Compound & Symmetry & Case & measured & Functional & Result \\
\hline
In$_{4}$HgP$_{4}$S & I-4 & - & - & r2SCAN & ρ 5.26 g/cm^3; formation energy with respect to competing phases 36 meV atom⁻¹; E$_{coh}$ 3.00 eV atom⁻¹ \\
Al2GeS & I-42d & temperature: 600, carriers: holes, doping: 19 & - & r2SCAN's bands with HSE06's correction to the gap (with spin-orbit coupling) & theoretical E$_{gap}$ with SO coupling 1.77 eV \\
SnCdF$_{6}$ & R-3 & temperature: 300 & - & Boltzmann equation in PET-OMat, on a structure that the potential relaxed and DFT didn't & relative coherence contribution to the lattice thermal conductivity at 300 K (BTE, machine-learned potential) 15.24 %; 4ph share of the total scattering rate of heat-carrying phonons at 300 K (phonon BTE with an ML potential) 27.2 %; phonon MFP at 50% of cumulative κ$_{L}$ at 300 K from the Boltzmann transport equation with an MLIP 10.9 nm; phonon thermal conductivity along a at 300 K from the BTE with MLIP force constants 1.67 W/m·K; lattice thermal conductivity along the b axis at 300 K from the Boltzmann transport equation with a machine-learning potential 1.67 W/m·K; lattice thermal conductivity along the c axis at 300 K (BTE, MLIP) 2.34 W/m·K \\
Mo$_{2}$Ti$_{2}$C$_{3}$ (101) & C2/m & - & - & PBEsol & surface formation energy 2.40 J m⁻² \\
irarsite (IrAsS) & P213 & carriers: electrons & - & HSE06 with spin-orbit coupling where it matters, at 300 K & electron density-of-states effective mass (HSE06) 0.60 m₀ \\
InGa2AlO6 & Pna21 & - & - & HSEsol & theoretical energy band gap 4.30 eV \\
V$_{2}$SrO$_{6}$ (011) & Pnma & - & - & r2SCAN & surface formation energy 0.63 J m⁻² \\
RuTi$_{5}$ (001) & P4/mmm & - & - & r2SCAN & surface formation energy 1.70 J m⁻² \\
BiTaO4 & Pnna & - & - & r2SCAN & κ$_{L}$ along the highest-κ direction at 300 K (r2SCAN, BTE) 4.20 W/m·K \\
Rh$_{4}$Mg$_{3}$Sc & R-3m & - & - & r2SCAN & average volume per atom 15.1 Å³ per atom \\
DyCl3 & C2/m & - & - & r2SCAN & bulk modulus K 9 GPa \\
AsTeS$_{3}$ & P2$_{1}$/m & - & - & r2SCAN+rVV10 & average volume per atom 24.1 Å³ per atom \\
AlNi$_{2}$Ge$_{3}$ & P-4m2 & - & - & PBEsol & net spin moment 0.00 Bohr magnetons per atom \\
AlBa$_{3}$As$_{3}$ (001) & Cmce & - & - & r2SCAN+rVV10 & surface formation energy 0.46 J m⁻² \\
Hf2ZrN4 & Pnma & - & - & BSE on r2SCAN & X-ray linear dichroism (XLD) at the nitrogen K edge 1.04 Mb; energy of the first N K-edge peak below the conduction band minimum (BSE) -1.2 eV \\
ordered Mg$_{0.75}$Zn$_{0.25}$Se & I-42m & - & - & r2SCAN & bulk modulus K 53 GPa \\
AlPdSc & P-62m & - & - & r2SCAN, harmonic & lowest Γ-point optical phonon frequency (r2SCAN, negative if imaginary) 107 cm^-1; highest zone-centre mode frequency from r²SCAN, neglecting LO–TO splitting 310 cm^-1; lowest cell-doubling phonon frequency (r2SCAN, negative if imaginary) -81 cm^-1; phonon ω$_{min}$ (r2SCAN, negative if imaginary, else 0) -81 cm^-1; highest r2SCAN phonon frequency 310 cm^-1 \\
ZnIn2SnP4 & I-42m & carriers: holes & - & HSE06 with spin-orbit coupling where it matters, averaged at 300 K, over all directions & direction-averaged hole mass from HSE06 0.52 m₀ \\
BiCaO$_{3}$ & P2$_{1}$/c & - & - & r2SCAN+rVV10 & formation energy from the elements -2.06 eV atom⁻¹ \\
Ni$_{2}$ZrYP$_{2}$ & P6$_{3}$/mmc & - & - & r2SCAN & line resistivity at 8 nm linewidth and 300 K (square cross-section, r2SCAN with any spin-orbit coupling correction) 56.7 μΩ·cm; Drude momentum relaxation time of electrons at 300 K in r2SCAN, with any spin-orbit coupling correction included 14.5 fs; phonon contribution to the resistivity at 77 K from Ziman's formula with the r2SCAN functional and any spin-orbit coupling (SOC) correction 4.86 μΩ·cm; plasma frequency (r2SCAN, with any SOC correction) 3.19 eV; (1/ρ)(dρ/dT) of the phonon-limited resistivity at 300 K in r2SCAN with any SOC correction 0.371 % per K; resistivity along the most resistive direction divided by that along the least resistive (r²SCAN, any spin-orbit correction included) 1.69 \\
TiCu$_{6}$O$_{8}$ & I422 & - & - & r2SCAN+U & formation energy from the elements -1.21 eV atom⁻¹ \\
ScCu$_{3}$S$_{3}$ & R-3 & - & - & r2SCAN & ρ 4.85 g/cm^3; formation energy with respect to competing phases 10 meV atom⁻¹; E$_{coh}$ 4.45 eV atom⁻¹ \\
hexagonal Li$_{2}$O$_{2}$ & P6$_{3}$/mmc & - & density = 2.297 g/cm³ & r2SCAN & ρ 2.39 g/cm^3; formation energy with respect to competing phases -38 meV atom⁻¹; E$_{coh}$ 3.72 eV atom⁻¹ \\
GaCuSiSe$_{4}$ & I-4 & - & - & r2SCAN & κ$_{L}$ along the highest-κ direction at 300 K (r2SCAN, BTE) 8.93 W/m·K \\